Computed values

HSE06 hybrid DFT predicts that NiPd2CuSn4 (#12) has a volume of 19 Å³/atom.
r2SCAN+rVV10 predicts that Ca2CrO3Br (#129) (remark: not the ground state) has a hole mass (harmonic mean over directions) of 2.969 m_e, a largest spin moment on one atom of 2.413 μB and an orbital moment of the most magnetic element of -0.021 μB.
r2SCAN meta-GGA predicts that Nb2Co2GaAs (#122) (lattice fixed to that of Nb2Co2GaSb) has a hole mass (harmonic mean over directions) of 0.475 m_e.
PET-OMat-S+D3(BJ) (machine-learned potential) predicts that Ge2TeS3 (#5) (+0.5% uniaxial deformation along [010]) has a volume of 26 Å³/atom.
HSE06 hybrid DFT predicts that Mg3SnSi2O8 (#12) has a calculated smallest direct gap of 3.550 eV and a median energy of the optical transitions of 10.88 eV.
r2SCAN meta-GGA gives LiScSe2 (P3m1) a mean electron effective mass of 0.94 m_e.
DFT-LDA predicts that Ge5STe4 (#44) (remark: doubtful: it includes the strain energy of another functional's geometry) has a formation energy of -0.1 eV/atom.
PET-MAD-S 1.6 (machine-learned potential) predicts that Au2Al2SeS3 (C2) (remark: without LO-TO splitting) has a highest zone-center phonon frequency of 421 cm-1.